HfNbSe4 in No. 12; r²SCAN+rVV10; mean Bader charge (Hf) 1.99 e; mean Bader charge (Nb) 1.67 e; mean Bader charge (Se) -0.92 e
InPtZn2 in No. 194; r²SCAN; permittivity at 633 nm (ε1) 2.5; permittivity at 633 nm (ε2) 20
BNbTa in No. 63; r²SCAN; elastic constant (C44) 143 GPa; elastic constant (C55) 157 GPa; elastic constant (C66) 150 GPa
Au3BaPt in No. 194; r²SCAN; interband ε2 (3 eV) 12; interband ε2 (5 eV) 6.4
alumina in No. 14; r²SCAN; electron density of states mass 0.40 m_e; effective density of conduction states at 300 K 6.4e+18 per cm³; distance to the next conduction band 2.45 eV; hole mass 3.8 m_e; hole density of states mass 5.0 m_e; effective density of valence states at 300 K 2.8e+20 per cm³
BaGe2In3 in No. 12; r²SCAN; interband ε2 (0.5 eV) 44; interband ε2 (0.75 eV) 40; interband ε2 (1 eV) 36; interband ε2 (1.25 eV) 35; interband ε2 (1.5 eV) 30; interband ε2 (2 eV) 29
YHf5N6 in C2/m; r²SCAN; volume 12.0 Å³/atom
Ca2PdAs2 in C2/m; r²SCAN; mean interband ε2 from 800 to 2500 nm 6.0
La3Au4Al7 in C2/m; r²SCAN; mean Bader charge (La) 1.46 e; mean Bader charge (Au) -2.62 e; mean Bader charge (Al) 0.87 e
CuGaZn6 in No. 123; r²SCAN; field gradient Vzz (Cu) -0.69 ×10²¹ V/m²; field gradient's asymmetry (Cu) 0.00; quadrupole coupling size (Cu) 3.68 MHz; highest NQR line (Cu) 1.84 MHz; field gradient Vzz (Ga) 1.93 ×10²¹ V/m²; field gradient's asymmetry (Ga) 0.00
Ge4PdPt3Y2 in No. 115; r²SCAN; volume 18.4 Å³/atom
CMgSnY2 in No. 123; r²SCAN; states at Fermi level with spin-orbit coupling 0.09 per eV per atom
C2PSiTa4 in No. 187; r²SCAN; mean Bader basin volume (Ta) 12.4 Å³; mean Bader basin volume (Si) 18.2 Å³; mean Bader basin volume (C) 11.6 Å³; mean Bader basin volume (P) 18.0 Å³
Al7Pd4Y3 in No. 12; r²SCAN; interband ε2 (0.5 eV) 83; interband ε2 (0.75 eV) 54; interband ε2 (1 eV) 44; interband ε2 (1.25 eV) 36; interband ε2 (1.5 eV) 28; interband ε2 (2 eV) 17
As2Fr2Sn in No. 72; r²SCAN+rVV10; energy of formation -0.55 eV/atom
Cu4MnZn5 in No. 123; r²SCAN; energy of formation -0.10 eV/atom